Calculated properties

2H-molybdenum diselenide (No. 194), Pd at the Mo position; r2SCAN+rVV10 with HSE06 band edges (remark: less sure for a partly filled d or f shell); trap level Et − Ev (+1/0) 0.27 eV; trap depth Ec − Et (+1/0) 1.13 eV; trap level Et − Ev (0/-1) 0.69 eV; trap depth Ec − Et (0/-1) 0.71 eV
HfO2 (Pca21), C on O's site, on the O site with 3 Hf neighbours at a mean 2.10 Å, net spin 1 μB at charge +1 and 0 μB at charge 0, in a metastable form at charge +1; DFT-r2SCAN (remark: this method missed its lab check); trap level Et − Ev (+1/0) 2.27 eV; trap depth Ec − Et (+1/0) 2.67 eV
wurtzite zinc oxide (No. 186), P at the O position, overall spin moment 1 μB when the defect charge is +2, 0 μB when it is +1; DD-r2SCAN (remark: one charge is never the lowest (negative U)); trap level Et − Ev (+2/+1) 1.62 eV; trap depth Ec − Et (+2/+1) 1.73 eV
4H-silicon carbide (No. 186), Mg at the Si position neighboring P at the C position, on the quasi-cubic site of C and the quasi-cubic site of Si, net spin 1 μB at charge 0 and 0 μB at charge -1; DD-r2SCAN; trap level Et − Ev (0/-1) 1.03 eV; trap depth Ec − Et (0/-1) 2.48 eV